Calculated properties

Within HSE06, HgCoBr4 (P-42c) is found to have a theoretical energy band gap of 2.85 eV.